{"compound": "C5H10N2Te2", "space_group": "C2/c", "system": "at 6 GPa", "method": "LDA", "hole mass (harmonic mean over directions) [m_e]": 0.741}
{"compound": "C5H6N4S", "space_group": "P21", "method": "LDA", "hole mass (harmonic mean over directions) [m_e]": 4.189}
{"compound": "selenium monosulfide", "space_group": "P1", "system": "+3% biaxial strain in the (001) plane", "method": "rMGGAC", "remark": "doubtful", "hole mass (harmonic mean over directions) [m_e]": 0.990}
{"compound": "C4H7BrINTe2", "space_group": "Cc", "system": "+2% uniaxial strain along [001]", "method": "r2SCAN", "hole mass (harmonic mean over directions) [m_e]": 2.273, "energy relative to the unstrained cell [meV/atom]": 0.224, "uniaxial stress, positive in tension [GPa]": 0.213}
{"compound": "B3NP2", "space_group": "P3m1", "method": "PBEsol", "hole mass (harmonic mean over directions) [m_e]": 0.308, "shear modulus (Hill average) [GPa]": 153.9, "Young's modulus (Hill average) [GPa]": 366.6, "elastic constant C11 [GPa]": 376.6, "elastic constant C12 [GPa]": 121.8}
{"compound": "brannerite-type zinc metavanadate", "system": "+2% uniaxial strain along [001], other dimensions held", "method": "PBEsol", "hole mass (harmonic mean over directions) [m_e]": 1.274}
{"compound": "MgAl2SiO6", "space_group": "R-3", "method": "r²SCAN+rVV10", "hole mass (harmonic mean over directions) [m_e]": 1.920}
{"compound": "Al5PAs2Sb2", "space_group": "I-4m2", "method": "M11-L", "hole mass (harmonic mean over directions) [m_e]": 0.343}
{"compound": "Na4K2I5Cl", "space_group": "C2/m", "system": "+3.6% shear strain between [010] and [001]", "method": "WC", "hole mass (harmonic mean over directions) [m_e]": 0.974}
{"compound": "Al2SiO5", "space_group": "Cmcm", "method": "LDA", "hole mass (harmonic mean over directions) [m_e]": 2.091}
{"compound": "FrKAlAgCl6", "space_group": "F-43m", "method": "r2SCAN", "remark": "doubtful", "hole mass (harmonic mean over directions) [m_e]": 1.193}
{"compound": "barium zirconium oxide", "space_group": "I4/mcm", "system": "+2.25% shear strain between [100] and [001]", "method": "optPBE-vdW", "remark": "doubtful", "hole mass (harmonic mean over directions) [m_e]": 1.634}
{"compound": "Sc5InN6", "space_group": "P4/mmm", "method": "r2SCAN", "hole mass (harmonic mean over directions) [m_e]": 0.385}
{"compound": "NaLi2Rh3S6", "space_group": "R-3", "method": "mTASK", "hole mass (harmonic mean over directions) [m_e]": 1.216}
{"compound": "21R-carborundum", "system": "at 8 GPa", "observed": "SiC (4H, P63mc) at ambient pressure: hole mass 1 m_e (density-of-states)", "method": "r2SCAN", "hole mass (harmonic mean over directions) [m_e]": 0.619}
{"compound": "Hf2TiSiC4", "space_group": "P3m1", "system": "P3m1 order with 30% unlike pairs", "method": "GLLB-SC", "remark": "doubtful", "hole mass (harmonic mean over directions) [m_e]": 2.940}